HSE06 predicts that Sb substituting for Cr (Sb_Cr) in chromium(III) nitride [No. 139] (1 of 16 replaced) has a density of states within about 0.4 eV of the Fermi level of 0.136 states/eV per atom, a spin polarisation near the Fermi level of -19.45 %, a net spin moment of the cell of 2.067 μB and a largest spin moment on one atom of 2.756 μB.

r²SCAN predicts that Sb3Se4 [No. 166] has a density of states within about 0.4 eV of the Fermi level of 0.394 states/eV per atom.

GGA-PBEsol predicts that MoSn2 [No. 140] has a density of states within about 0.4 eV of the Fermi level of 0.495 states/eV per atom.

HSE06 gives Zn substituting for Cu (Zn_Cu) (7-fold site) in Cu3P2Y [No. 164] (8.33% Zn doping) (remark: doubtful: the cells may differ in a second way, such as a distortion that only some of them made, so their differences needn't come from the stated change) a density of states within about 0.4 eV of the Fermi level of 0.163 states/eV per atom.

GGA-PBEsol gives Fe substituting for vanadium (Fe_V) in L12 Rh3V (12.5% Fe doping) a density of states within about 0.4 eV of the Fermi level of 0.777 states/eV per atom, a spin polarisation near the Fermi level of 5.28 %, a net spin moment of the cell of 4.142 μB and a largest spin moment on one atom of 3.114 μB.

rMS-RPBEl predicts that AlC2W [No. 156] has a density of states within about 0.4 eV of the Fermi level of 0.367 states/eV per atom.

GGA-PBEsol predicts that a neutral Ti-site vacancy (V_Ti) in Ir3Pt3Ti2 [No. 47] (supercell size: 32 atoms) has a density of states within about 0.4 eV of the Fermi level of 0.566 states/eV per atom.

TM predicts that Ca2N2Rh [No. 139] has a density of states within about 0.4 eV of the Fermi level of 0.661 states/eV per atom.

GGA-PBEsol gives Co4MnTi [No. 216] a density of states within about 0.4 eV of the Fermi level of 1.175 states/eV per atom, a spin polarisation near the Fermi level of -39.86 % and a largest spin moment on one atom of 3.379 μB.

LDA predicts that Si substituting for Al (Si_Al) in Al2Mn [No. 70] (25% Si doping) (remark: doubtful: the cells may differ in a second way, such as a distortion that only some of them made, so their differences needn't come from the stated change) has a density of states within about 0.4 eV of the Fermi level of 0.673 states/eV per atom, a spin polarisation near the Fermi level of -9.09 %, a net spin moment of the cell of 2.005 μB and a largest spin moment on one atom of 1.214 μB.

SG4 predicts that neutral Ca on the Pd site (Ca_Pd) (site 1 of 3) in Ca2Ga3Pd4Sb [No. 115] (supercell size: 30 atoms) has a density of states within about 0.4 eV of the Fermi level of 0.455 states/eV per atom.

optB88-vdW gives neutral Ca on the Ir site (Ca_Ir) in Ca2Ir3Ti [No. 194] (supercell size: 36 atoms) a density of states within about 0.4 eV of the Fermi level of 0.634 states/eV per atom.

r²SCAN predicts that a neutral Co-site vacancy (V_Co) (site 2 of 2) in Co2CuNi [No. 119] (supercell size: 32 atoms) has a density of states within about 0.4 eV of the Fermi level of 0.806 states/eV per atom, a spin polarisation near the Fermi level of -66.69 %, a net spin moment of the cell of 33.79 μB and a largest spin moment on one atom of 2.092 μB.

BEEF-vdW predicts that a neutral Pd-site vacancy (V_Pd) in Co2FeNi4Pd [No. 115] (supercell size: 32 atoms) has a density of states within about 0.4 eV of the Fermi level of 1.137 states/eV per atom, a spin polarisation near the Fermi level of -69.39 %, a net spin moment of the cell of 35.68 μB and a largest spin moment on one atom of 2.753 μB.

HSE06 predicts that Ni5PZn [No. 123] has a density of states within about 0.4 eV of the Fermi level of 0.534 states/eV per atom.

LDA gives cubic ReO3 [Pm-3m] a density of states within about 0.4 eV of the Fermi level of 0.210 states/eV per atom.